Calculated properties

* Cl-loss channel forming B(CF3)Cl⁻ in DEA to gaseous B(CF3)Cl2: PBE0-D3(BJ)//ωB97X-D3(BJ) (remark: not checked against measurements; a ground state's spin is unsure) thermodynamic energy threshold E_thr at 0 K 3.84 eV
* dissociative electron attachment to gas-phase W(CO)3(PH3) producing W(CO)2(PH3)⁻ and CO: B2GP-PLYP-D3(BJ)//ωB97X-D3(BJ) (remark: not checked against measurements) thermodynamic energy threshold E_thr at 0 K 0.94 eV
* e + C2N2 → N + NCC+ + 2e (dissociative ionization, gas phase), parent molecule: cyanogen: B2GP-PLYP-D3(BJ)//ωB97X-D3(BJ) (remark: this method's mean absolute error is over its lab check's limit) thermodynamic energy threshold E_thr at 0 K 19.53 eV
* electron-attachment-induced cleavage of vapor-phase TiH3Cl into neutral TiH3 and the atomic chlorine anion: ωB97M-V//ωB97X-D3(BJ) (remark: not checked against measurements) thermodynamic energy threshold E_thr at 0 K 0.75 eV
* gas-phase dissociative ionization e⁻ + GeH3(SMe) → GeH2(SMe)⁺ + H + 2 e⁻: PBE0-D3(BJ)//ωB97X-D3(BJ) (remark: not checked against measurements) thermodynamic energy threshold E_thr at 0 K 10.32 eV
* the gas-phase dissociative electron attachment e⁻ + Co(NH2)(chd) → Co(chd) + NH2⁻, chd: 1,3-cyclohexadiene: PBE0-D3(BJ)//ωB97X-D3(BJ) (remark: not checked against measurements; a ground state's spin is unsure) thermodynamic energy threshold E_thr at 0 K 2.88 eV
* gas-phase dissociative electron attachment e⁻ + SiCpH → SiH⁻ + Cp: PBE0-D3(BJ)//ωB97X-D3(BJ) (remark: not checked against measurements) thermodynamic energy threshold E_thr at 0 K 1.78 eV
* gas-phase dissociative electron attachment e⁻ + GaMe2(SiMe3) → GaMe(SiMe3)⁻ + CH3: PBE0-D3(BJ)//ωB97X-D3(BJ) (remark: not checked against measurements) thermodynamic energy threshold E_thr at 0 K 2.02 eV
* e + GeH2(OH2) → H + GeH(OH2)+ + 2e (dissociative ionization, gas phase): ωB97M-V//ωB97X-D3(BJ) (remark: not checked against measurements) thermodynamic energy threshold E_thr at 0 K 9.35 eV
* the gas-phase dissociative ionization e⁻ + BEtCl → BCl⁺ + C2H5 + 2 e⁻: B2GP-PLYP-D3(BJ)//ωB97X-D3(BJ) (remark: not checked against measurements) thermodynamic energy threshold E_thr at 0 K 12.42 eV
* the gas-phase dissociative electron attachment e⁻ + Te(SiMe3)Cl → Te(SiMe3)⁻ + Cl: ωB97M-V//ωB97X-D3(BJ) (remark: not checked against measurements) thermodynamic energy threshold E_thr at 0 K 0.46 eV
* gas-phase dissociative ionization e⁻ + SnMe2(iPr) → SnMe(iPr)⁺ + CH3 + 2 e⁻: ωB97M-V//ωB97X-D3(BJ) (remark: not checked against measurements) thermodynamic energy threshold E_thr at 0 K 9.04 eV
* gas-phase ion-pair formation e⁻ + AlCl(OiPr) → AlCl⁻ + OiPr⁺ (rearranged) + e⁻: PBE0-D3(BJ)//ωB97X-D3(BJ) (remark: not checked against measurements) thermodynamic energy threshold E_thr at 0 K 8.22 eV
* gas-phase ion-pair formation e⁻ + ZnCl2(py) → ZnCl(py)⁺ + Cl⁻ + e⁻, py: pyridine: B2GP-PLYP-D3(BJ)//ωB97X-D3(BJ) (remark: not checked against measurements) thermodynamic energy threshold E_thr at 0 K 6.75 eV
* dissociative attachment (e + LuF → Lu + F⁻, gas phase): ωB97M-V//ωB97X-D3(BJ) (remark: not checked against measurements; includes a large, rough spin-orbit shift; an atom's spin-orbit lowering may be too small) thermodynamic energy threshold E_thr at 0 K 4.00 eV
* gas-phase dissociative electron attachment e⁻ + ZrCl3(dmp) → ZrCl3 + dmp⁻, dmp: 3-dimethylaminopropyl: ωB97M-V//ωB97X-D3(BJ) (remark: not checked against measurements) thermodynamic energy threshold E_thr at 0 K 3.74 eV
* gas-phase dipolar dissociation e⁻ + SnF4(OH2) → SnF4⁻ + H2O⁺ + e⁻: PBE0-D3(BJ)//ωB97X-D3(BJ) (remark: not checked against measurements) thermodynamic energy threshold E_thr at 0 K 10.59 eV
* gas-phase dissociative electron attachment e⁻ + WO(OMe)2 → WO(OMe)⁻ + OCH3: CCSD(T)//ωB97X-D3(BJ) (remark: not checked against measurements; a ground state's spin is unsure) thermodynamic energy threshold E_thr at 0 K 3.54 eV
* gas-phase dissociative electron attachment e⁻ + SiCl2(SMe) → SiCl(SMe)⁻ + Cl: ωB97M-V//ωB97X-D3(BJ) (remark: not checked against measurements) thermodynamic energy threshold E_thr at 0 K 1.91 eV
* gas-phase dissociative ionization e⁻ + InMe2(CH2Ph) → InMe2 + CH2Ph⁺ + 2 e⁻: ωB97M-V//ωB97X-D3(BJ) (remark: not checked against measurements) thermodynamic energy threshold E_thr at 0 K 9.44 eV
* the gas-phase dissociative ionization e⁻ + CH2SH → CH2 + SH⁺ + 2 e⁻, parent molecule: sulfanylmethyl radical: CCSD(T)//ωB97X-D3(BJ) (remark: not checked against measurements) thermodynamic energy threshold E_thr at 0 K 14.12 eV
* the gas-phase dissociative electron attachment e⁻ + SeOF4 → SeF4 + O⁻: r²SCAN-D4//ωB97X-D3(BJ) (remark: not checked against measurements) thermodynamic energy threshold E_thr at 0 K 0.50 eV
* electron-attachment-induced cleavage of vapor-phase WO(NH2) into neutral W(NH2) and the atomic oxygen anion: r²SCAN-D4//ωB97X-D3(BJ) (remark: not checked against measurements; a ground state's spin is unsure) thermodynamic energy threshold E_thr at 0 K 6.38 eV
* the gas-phase dissociative ionization e⁻ + LaI3 → LaI2 + I⁺ + 2 e⁻: r²SCAN-D4//ωB97X-D3(BJ) (remark: not checked against measurements; includes a large, rough spin-orbit shift) thermodynamic energy threshold E_thr at 0 K 14.24 eV